SrBi2ZrO6 [R3], Sn substituting for Bi (site 2 of 2), 1 in 8 | MACE-MPA-0 (machine-learned potential) | substitutional energy: 0.16 eV